DFT results

tetragonal OsPd8 (space group I4/mmm, No. 139) was studied in PBEsol, where its single-crystal elastic constant C33 equals 290.6 GPa, its single-crystal elastic constant C44 equals 105.1 GPa, its Voigt-Reuss-Hill Poisson ratio ν_VRH equals 0.346, its speed of sound (longitudinal, polycrystalline) equals 4.938 km/s, its polycrystalline shear wave velocity equals 2.396 km/s and its elastic Debye temperature θ_D equals 329.1 K.
Within PBEsol, rhombohedral MgMnCo2 (space group R-3m, No. 166) (remark: doubtful) is found to have a single-crystal elastic constant C33 of 294.1 GPa, a single-crystal elastic constant C44 of 61.51 GPa, a highest Γ-point phonon frequency of the simulation cell of 377.5 cm-1, a largest local spin magnetic moment μ_spin of 2.790 Bohr magnetons, a Voigt-Reuss-Hill Poisson ratio ν_VRH of 0.296 and a speed of sound (longitudinal, polycrystalline) of 5.962 km/s.
Within PBEsol, tetragonal CaRuCuSi2 (space group I-4m2, No. 119) is found to have a single-crystal elastic constant C33 of 190.8 GPa, a single-crystal elastic constant C44 of 75.74 GPa, a Voigt-Reuss-Hill Poisson ratio ν_VRH of 0.279, a speed of sound (longitudinal, polycrystalline) of 6.095 km/s, a polycrystalline shear wave velocity of 3.375 km/s and an elastic Debye temperature θ_D of 444.2 K.
tetragonal Pt2Pd3 (space group I4/mmm, No. 139) was studied in r2SCAN, where its single-crystal elastic constant C33 equals 258.4 GPa, its single-crystal elastic constant C44 equals 66.65 GPa, its Voigt-Reuss-Hill Poisson ratio ν_VRH equals 0.391, its speed of sound (longitudinal, polycrystalline) equals 4.293 km/s, its polycrystalline shear wave velocity equals 1.816 km/s and its elastic Debye temperature θ_D equals 247.8 K.
Within r2SCAN, tetragonal CaGeTe2 (space group P4/mmm, No. 123) is found to have a single-crystal elastic constant C33 of 103.0 GPa, a single-crystal elastic constant C44 of 17.25 GPa, a Voigt-Reuss-Hill Poisson ratio ν_VRH of 0.236, a speed of sound (longitudinal, polycrystalline) of 4.034 km/s, a polycrystalline shear wave velocity of 2.372 km/s and an elastic Debye temperature θ_D of 251.9 K.
Within SG4, MgScBi (space group P4/nmm) is found to have a single-crystal elastic constant C33 of 109.7 GPa, a single-crystal elastic constant C44 of 11.56 GPa, a Voigt-Reuss-Hill Poisson ratio ν_VRH of 0.312, a speed of sound (longitudinal, polycrystalline) of 3.488 km/s, a polycrystalline shear wave velocity of 1.822 km/s and an elastic Debye temperature θ_D of 208.1 K.
Within PBEsol, tetragonal CaLa5S8 (space group I-4, No. 82) is found to have a single-crystal elastic constant C33 of 138.9 GPa, a single-crystal elastic constant C44 of 35.35 GPa, a Voigt-Reuss-Hill Poisson ratio ν_VRH of 0.283, a speed of sound (longitudinal, polycrystalline) of 5.052 km/s, a polycrystalline shear wave velocity of 2.779 km/s and an elastic Debye temperature θ_D of 326.0 K.
Within PBEsol, ZnGeO3 (space group R32) is found to have a single-crystal elastic constant C33 of 332.6 GPa, a single-crystal elastic constant C44 of 68.48 GPa, a Voigt-Reuss-Hill Poisson ratio ν_VRH of 0.339, a speed of sound (longitudinal, polycrystalline) of 6.856 km/s, a polycrystalline shear wave velocity of 3.387 km/s and an elastic Debye temperature θ_D of 528.5 K.